Simulation summary

r²SCAN+rVV10 predicts that the reaction O-H* + TiI4 → O-TiI3* + HI on amorphous SiO2 with 4.1 OH per 100 Å² of surface (1.45 nm² cell) (remark: this method missed its lab check on barriers; a lower path may exist; one patch of a glass that a learned potential made; the slab has a lower form) has an ETS − EIS, with the adsorbed state as initial state (IS) of 0.43 eV and an ETS − E(separated reactants) of -0.35 eV. RPBE//r²SCAN+rVV10 predicts that the reaction SiH3CH3(g) + H* → SiH2CH3* + H2(g) (exchange with a surface group; the molecule's Si atom gives one of its own H atoms to the leaving group, and takes the surface's) at a surface Si atom on hydrogen-passivated silicon (110) surface (1.25 nm² cell) (remark: not checked against measurements; a lower path may exist) has an E(TS) − E(adsorbed reactants) of 2.46 eV, a relative energy of the TS (separated reactants = 0) of 2.56 eV, an Ea,rev (from adsorbed products) of 2.21 eV and a largest energy rise from any state to any later state along the reaction coordinate, including product desorption of 2.56 eV. optB88-vdW//r²SCAN+rVV10 predicts that the reaction hexyne → C6H9* + H* (by C-H scission; hexyne = 3-hexyne) on clean molybdenum (110) surface (1.12 nm² cell) (remark: r2SCAN+rVV10 missed its lab check on barriers) has an ETS − EIS, with the adsorbed state as initial state (IS) of 0.54 eV and an ETS − E(separated reactants) of -3.46 eV. ωB97M-V//r²SCAN+rVV10 gives the reaction Ge-H* + SiH4 → Ge-SiH3* + H2 on Si0.5Ge0.5(100)-(2×1), with one H on each dimer atom (1.22 nm² cell) (remark: r2SCAN+rVV10 missed its lab check on barriers; one random arrangement of the alloy) an ETS − EIS, with the adsorbed state as initial state (IS) of 2.35 eV and an ETS − E(separated reactants) of 2.07 eV.